According to r²SCAN+rVV10, the band of the bend of OH bonded to Si (mixed with the Si-O stretch of OH bonded to Si; motion of the slab's own bonds; 2 modes per cell) at the reacting site after the step O-Mo(NMe2)3* → O-MoH(NMe2)2* + MeN=CH2 (earlier: Mo(NMe2)4 binds at O-H and loses NMe2 as HNMe2) on α-cristobalite SiO2(101) with a single-silanol density of 4.9 nm⁻² (1.6 nm² cell) (remark: such values missed their lab check in r2SCAN+rVV10; the product may have lower forms) has a harmonic wavenumber (intensity-weighted mean) of 1006 cm-1 and a harmonic wavenumber with D in place of H of 846 cm-1.
At the transition-state theory with Eckart tunneling on PW6B95-D3(BJ)//ωB97X-D3(BJ) level, the gas-phase abstraction Sc(Me-amd)3 + CH3 → Sc(CH3NC(CH2)NCH3)(Me-amd)2 + CH4 (Me-amd: N,N'-dimethylacetamidinate) (remark: not checked against measurements) shows a log10 of the rate constant in cm³ molecule⁻¹ s⁻¹ (100 °C, high-pressure limit) of -17.1, a log10 of the rate constant in cm³ molecule⁻¹ s⁻¹ (200 °C, high-pressure limit) of -16.4, a log10 of the rate constant in cm³ molecule⁻¹ s⁻¹ (300 °C, high-pressure limit) of -15.9 and a log10 of the rate constant in cm³ molecule⁻¹ s⁻¹ (400 °C, high-pressure limit) of -15.5.
According to PBEsol on HSE06 geometries, oxygen on the carbon site complexed with sulfur on the carbon site (OC–SC) in 4H-SiC (4H polytype, charge +1, spin 1/2, on the hexagonal site of C and the hexagonal site of C, about C1 symmetry, nucleus: Si with 1 O at 1.87 Å, 2 C at 1.88 to 1.89 Å, 1 Si at 2.39 Å and 1 S at 2.48 Å, 3.1 Å from the atom with the most spin) (remark: probably depends on the cell's size; sensitive to the k-mesh; rough, as it's sensitive to the k-mesh; the isotropic part lacks core polarization) has an isotropic ²⁹Si hyperfine coupling a of -34.9 MHz and an axial ²⁹Si hyperfine coupling b (A∥ = a + 2b) of -5.05 MHz.
At the r²SCAN+rVV10 level, the band of the in-plane vibration of H bonded to three Mo (the higher in wavenumber of 2 such; one mode per cell) at the reacting site after the step AlHMe2 → AlMe2* + H* on clean Mo(110) (1.1 nm² cell) (remark: such values missed their lab check in r2SCAN+rVV10; the product may have lower forms) shows a harmonic wavenumber of 826 cm-1 and a harmonic wavenumber with D in place of H of 585 cm-1.
According to r²SCAN on r²SCAN+rVV10 geometries, a surface Al atom (bonded to 5 O, and to O of the adsorbate; 0.3 Å below the adsorbate-free surface's top heavy atom; one of 2 alike) beside intact adsorbed acetylacetone (enol) on clean (1-102) face of Al2O3 in the alpha phase (coverage 0.82 per nm²) (remark: at best metastable, as a reacted form is lower) has a Bader charge of Al (ground state) of 2.52 e, a Bader charge of Al (with the core hole, counting its charge) of 2.98 e and a range of the initial-state Al 2p3/2 shifts over the like atoms (highest less lowest) of 0.10 eV.
At the DFT (r2SCAN) level, a free-standing (100) slab, 0.66 nm thick, of CoSi (P213) (12 atomic layers, both faces Co/Si-terminated and cut 0.87 Å above the next Co/Si layer, with 5.2 Cl atoms/nm² adsorbed in an ordered layer on the top face) (remark: a lower magnetic state may have been missed; magnetic here, unlike the bulk, perhaps spuriously; functionals differ widely on its moments) shows a largest atomic magnetic moment of 1.19 μB, a lowest atomic magnetic moment (negative if opposed to the largest) of -0.84 μB and a net sum of the atomic magnetic moments (per 13-atom cell) of 1.43 μB.
According to B3LYP-D4/C-PCM, the intermediate in the aqueous cleavage of the Si-O bond of Si(CH3)2(OH)-OSi(OH)3 (a cluster model of a low-k organosilicate) by H3PO4 with H3O⁺ (3 further explicit waters, etchant at 1 mol/L, its parts already together, associative path; at this point: adduct) has a Si-O distance (bond to the leaving group) of 1.657 Å.
At the ωB97X-D3(BJ) level, the reactant complex of the gas-phase protolysis Zr(NH2)2Cl2 + NH3 → Zr(NH2)3Cl + HCl (singlet) shows an entropy at 298 K and 1 bar relative to the separated reactants of -143.9 J/(mol K) and a total Hirshfeld charge on the first reactant's atoms of -0.24 e.
At the ωB97M-V/SMD//B3LYP-D4 level, the third transition state in the aqueous cleavage of the Ge-O bond of Ge(OH)3-OGe(OH)3 (a cluster model of GeO2) by HF (2 further explicit waters, etchant at 1 mol/L, associative path; at this point: Ge-O breaks) (remark: the vibrations don't confirm a saddle) shows a Ge-O Wiberg bond order (bond to the leaving group) of 0.16, an intrinsic atomic orbital charge on the central Ge of 1.82 e and an intrinsic atomic orbital charge on the leaving O of -0.83 e.
According to HSE06 on r²SCAN geometries, an O atom (bonded to 1 In and 3 Zn at 1.95 to 2.12 Å) (the higher in coupling of 2 such) in amorphous In-Zn-O with In:Zn = 1:3 (defect-free, quenched sample 6) (remark: such values missed their lab check; a learned potential made the glass) has a quadrupole coupling C_Q of ¹⁷O of 3.16 MHz.
According to binary-encounter-Bethe (BEB) theory on G0W0 levels//ωB97X-D3(BJ), gaseous SOBr (name: bromooxosulfur) (remark: not checked against measurements) has an electron-impact ionization rate coefficient (Maxwellian electrons, kT = 2 eV) of 2e-16 m³/s, an electron-impact ionization rate coefficient (Maxwellian electrons, kT = 3 eV) of 1.8e-15 m³/s, an electron-impact ionization rate coefficient (Maxwellian electrons, kT = 5 eV) of 1.2e-14 m³/s and an electron-impact ionization rate coefficient (Maxwellian electrons, kT = 10 eV) of 6.1e-14 m³/s.
At the rev-vdW-DF2 level, the band of the antisymmetric N-C stretch of CH3 bonded to N (mixed with the rock of CH3 bonded to N; the higher in wavenumber of 2 such; one mode per cell) at the reacting site after the step SiMe3* → SiMe2* + Me* (earlier: SiMe3(NMe2) dissociates at its bond to NMe2) on bare Al(111) (1.1 nm² cell) (remark: the product may have lower forms) shows a mean length of the stretching bonds of 1.482 Å.
At the hybrid DFT (HSE06) level, magnesium on the silicon site complexed with a silicon-on-nitrogen antisite defect (MgSi–SiN) in beta-Si3N4 (charge 0, spin 1/2, on the N site with 3 Si at a mean 1.73 Å, about Cs symmetry, nucleus: N with 3 Si at 1.72 to 1.76 Å, 1.76 Å from the atom with the most spin, mean of 2 alike) shows a principal ¹⁴N hyperfine value (smallest in size) of 15.2 MHz, a principal ¹⁴N hyperfine value (middle in size) of 15.4 MHz, a principal ¹⁴N hyperfine value (largest in size) of 22.3 MHz and a core-polarization part of the isotropic ¹⁴N hyperfine coupling of -1.91 MHz.
At the rev-vdW-DF2 level, CH2OH adsorbed on Ir(211) precovered with 12.8 F per nm² (1.09 nm² cell) shows a shortest bond from adsorbate C to surface Ir of 2.09 Å, a shortest bond from adsorbate O to surface Ir of 2.15 Å, a C-H bond length within the adsorbate of 1.09 Å, a C-O bond length within the adsorbate of 1.39 Å and a O-H bond length within the adsorbate of 1.02 Å.
According to rev-vdW-DF2, the reaction NiCp(NO)* → Ni(NO)* + (Cp)* on Si-terminated NiSi2(111) precovered with 5.2 I per nm² (1.15 nm² cell) (remark: this method missed its lab check on clean surfaces' barriers; it binds differently on the clean surface) has an energy of the transition state less that on the clean surface, both relative to the gas of 1.35 eV.
At the LAK on r²SCAN geometries level, the F-43m ZnTe host with nitrogen incorporated at 1.56% of the tellurium lattice positions (2.8×10²⁰ cm⁻³) (periodic array of neutral dopants, at the undoped r2SCAN+rVV10 lattice, no spin-orbit coupling) (remark: not checked against measurements; the conduction band edge is ill-defined) shows a shift on doping of the lowest level into which the conduction band edge splits of -0.387 eV, a spectral weight of the lowest level into which the conduction band edge splits of 44 %, a shift on doping of the second-lowest level into which the conduction band edge splits of 0.146 eV and a spectral weight of the second-lowest level into which the conduction band edge splits of 49 %.
At the HISS level, ruthenium on the gallium site (RuGa) in CuAu-type In0.5Ga0.5As (net spin 0 μB at charge +1 and 1 μB at charge 0) (remark: this method missed its lab check) shows a transition level above valence band (+1/0) of 0.43 eV and a transition level below conduction band (+1/0) of 0.51 eV.
At the r²SCAN+rVV10 level, HBr on the fluorinated (0001) surface of wurtzite ZnO, bridging F density 5.6 nm⁻² (coverage 0.92 per nm², reacted: split into Br (on Zn) and H (on O), 1 Br-H bond opened) (remark: the slab has an unscreened polarization field) shows a net Bader charge on the adsorbate's original atoms of 0.05 e and a vacuum level shift on adsorption of 0.16 eV.
According to HISS, an O vacancy with added 2 F near the interface of SiO2 on the polar faces of 4H-SiC (3.1 Å into the amorphous SiO2 from interface 1, the Si face, (0001), of 4H-SiC against SiO2) (remark: one site in one model; its depth differs with its charge; not checked against measurements) has a binding energy (positive if bound) relative to 2 free F atoms (charge 0 before and after) of 11.59 eV, a binding energy (positive if bound) relative to 2 free F atoms (Fermi level at the VBM of 4H-SiC) of 9.60 eV, a binding energy (positive if bound) relative to 2 free F atoms (Fermi level at mid-gap of 4H-SiC) of 11.59 eV and a binding energy (positive if bound) relative to 2 free F atoms (Fermi level at the CBM of 4H-SiC) of 11.59 eV.
At the r²SCAN+rVV10//rev-vdW-DF2 level, HCOOH* → CHOH* + O* on Ru(10-15) with 1.2 2,4-dimethylpentadienyl ligands per nm² preadsorbed (1.69 nm² cell, dmpd: 2,4-dimethylpentadienyl) (remark: the same calculation in rev-vdW-DF2 missed its lab check on clean surfaces' barriers) shows an activation barrier from the adsorbed reactant of 0.90 eV and a reverse activation barrier from the separately adsorbed products of 1.68 eV.
At the RPBE on PBEsol geometries level, interstitial S at the 1/2⟨111⟩ edge dislocation in Ta (Im-3m) (Burgers vector 1/2⟨111⟩, line along ⟨112⟩, glide plane (110), one defect per 8.0 Å of line) (remark: the same calculation in r2SCAN missed its lab check) shows a binding energy to the dislocation (positive if they attract) of 1.37 eV.
According to RPBE//r²SCAN+rVV10, the etch step F(g) → F (on its neighbour Si), with none of the surface's bonds parted (the first reaction of F• near the Si-Si dimer bond of (*Si)2(*SiI)SiI) on Si(100)(2×1)-I, one I atop each dimer atom (1.18 nm² cell) (remark: r2SCAN+rVV10 missed its lab check on barriers; a barrierless path may exist; a higher saddle may lie on the way; another bond may react more easily; includes the strain of a crowded layer; its electronic state is in doubt; semilocal DFT tends to lower or remove radicals' barriers; the etchant has already bound at the start; the path was followed in a higher electronic state; the saddle covers only part of the step; the saddle may be that of another motion) has a reverse barrier of 0.29 eV.
According to DFT (r2SCAN), an O atom (bonded to 4 Zn; 2.94 Å from the defect) at an O vacancy holding one H (charge +1; as H on metal; the missing O was bonded to 1 Ga and 2 Zn; nearest metals Zn at 1.7 Å, Zn at 1.8 Å, Ga at 2.9 Å, Zn at 3.0 Å and Zn at 3.5 Å) in amorphous Ga-Zn-O with Ga:Zn = 1:5 (remark: such values missed their lab check; a learned potential made the glass) has a quadrupole coupling C_Q of ¹⁷O of -1.65 MHz and a field-gradient asymmetry η of 0.77.
According to HSE06 on r²SCAN geometries, crystalline InGaZnO4 (R3m) at a substitutional Ce doping level of 1.4×10²¹/cm³ (Zn-site fraction 11.1%) (crystal with Ga and Zn in separate layers, periodic array of neutral dopants, at the undoped r2SCAN lattice, no spin-orbit coupling) (remark: this method missed its lab check) has an optical effective mass of the electrons of 0.449 m_e and a unscreened plasma energy of 2.04 eV.
According to LAK ΔSCF on r²SCAN geometries, an O atom (neighbours Ga at 1.82 Å (which has 4 O), Ga at 1.85 Å (4 O), In at 2.16 Å (6 O); 3.89 Å from the defect) at an O vacancy (charge +2; the missing O was bonded to 1 In and 2 Ga; nearest metals Ga at 2.1 Å, Ga at 2.2 Å, In at 2.9 Å, In at 3.3 Å and Ga at 3.4 Å) in amorphous In-Ga oxide (In:Ga = 1:2) (remark: not checked against measurements; a learned potential made the glass; without the cell's charged background, about 0.2 eV higher per unit of positive charge) has a core-level O 1s binding-energy shift (relative to its element's mean in the defect-free film) of 0.54 eV.
According to HSE06 on r²SCAN geometries, a Zn atom (neighbours O at 1.91, 2.00 and 2.12 Å; H at 1.73 Å; nearest metal Ga at 3.24 Å; 1.73 Å from the defect) at an O vacancy holding one H (charge 0; as H on metal; the missing O was bonded to 2 Ga and 1 Zn; nearest metals Ga at 1.6 Å, Ga at 1.9 Å, Zn at 2.3 Å, Ga at 3.0 Å and Ga at 3.3 Å) in amorphous Ga-Zn-O with Ga:Zn = 5:1 (remark: not checked against measurements; a learned potential made the glass; the isotropic part lacks core polarization; this form is never the stable one in HSE06) has an isotropic ⁶⁷Zn hyperfine coupling of 113 MHz, a principal ⁶⁷Zn hyperfine value (smallest in size) of 105 MHz, a principal ⁶⁷Zn hyperfine value (middle in size) of 107 MHz and a principal ⁶⁷Zn hyperfine value (largest in size) of 125 MHz.
At the ωB97M-V//r²SCAN+rVV10 level, ruthenocene adsorbed on clean GaP(110) (coverage 0.80 per nm², intact) (remark: the same calculation in r2SCAN+rVV10 missed its lab check) shows an adsorption energy (negative if bound) of -0.75 eV.
At the DFT (PBEsol) level, polar orthorhombic (Pca21) HfO2 with In on 6.25% of the cation sites and compensating vacancies on 1.56% of the O sites ((111) film at -2% biaxial strain, one quasi-random Hf30In2O63 cell, uniform polarization reversal with oxygen crossing the cation planes, through Pbcm) (remark: the same calculation in r2SCAN+rVV10 missed its lab check; real films switch at far lower fields) shows an intrinsic coercive field from the path's steepest slope (forward) of 22.0 MV/cm and an intrinsic coercive field from the path's steepest slope (backward) of 19.2 MV/cm.
According to DFT (r2SCAN), Sc on Al's site next to Si on Al's site in wurtzite AlN (P63mc) (charge -1) (remark: such values missed their lab check) has an initial-state N 1s binding-energy shift from the perfect crystal (one atom 3.4 Å from the defect's centre) of -0.15 eV and an initial-state N 1s binding-energy shift from the perfect crystal (one atom 3.5 Å from the defect's centre) of -0.91 eV.
According to ωB97M-V/SMD//B3LYP-D4, the aqueous cleavage of the Si-O bond of Si(OSiH3)2(CH3)-OSiH3 (a cluster model of a low-k organosilicate) by water (helped by F⁻) (3 further explicit waters, etchant at 1 mol/L, associative path) (remark: this method missed its lab check; the change with temperature is unreliable) has a log10 of the Eyring rate per bond in s⁻¹ (80 °C, 1 mol/L of etchant) of -2.9.
According to DFT (r2SCAN), an O atom (bonded to 1 In and 2 Ga; to 2 Ga without the defect; 3.19 Å from the defect) at interstitial H (charge +1; as a hydroxyl; nearest metals Ga at 2.5 Å, In at 2.6 Å, Zn at 2.7 Å, In at 2.8 Å and Ga at 2.8 Å) in In-Ga-Zn oxide (amorphous, 2:3:1 metal atomic ratio) (remark: such values missed their lab check; a learned potential made the glass) has a quadrupole coupling C_Q of ¹⁷O of 5.32 MHz and a field-gradient asymmetry η of 0.70.
At the r²SCAN+rVV10 with PBEsol's Born charges and ε∞ level, perovskite NaTaO3 ((111) film at 0% biaxial strain, space group P21/c, pseudocubic axes a ≤ b ≤ c, single domain at 0 K and fixed strain) (remark: this method missed its lab check; functionals give different space groups; its force constants are noisier than usual; the soft mode is very sensitive to the pseudopotentials) shows a lowest principal static permittivity of 104, a middle principal static permittivity of 126 and a highest principal static permittivity of 173.